crystal & theory & remark & 0 K thermochemical threshold energy [eV] \\
\hline
gas-phase dissociative ionization e⁻ + Ru(EtCp)Et(CO)2 → Ru(EtCp)Et(CO)⁺ + CO + 2 e⁻ & B2GP-PLYP-D3(BJ)//ωB97X-D3(BJ) & not checked against measurements & 8.69 \\